Computed values

formula, space group, case, experiment, functional, result
CuAgAu₂In₂Al₂Te₈, "C2, No. 5", -, -, PET-OMAD-S (machine-learned potential), volume 30.5 Å3/atom
ZrTi₃N₂, "Amm2, No. 38", "neutral Ti antisite on the Zr site, 24-atom simulation cell", -, HSE12, density of states within about 0.4 eV of the Fermi energy 0.336 states/eV per atom
SrTiO₃, "R3̄c, No. 167", -, SrTiO3 (perovskite): band gap 3.2 eV (approximate value), DFT-LDA, calculated widest band gap in the vicinity of the Fermi level 1.954 eV; calculated HOMO-LUMO gap 1.954 eV
GaSF, Pnnm, "sheet, 4 layers", -, r2SCAN-L, CBM depth below vacuum 4.93 eV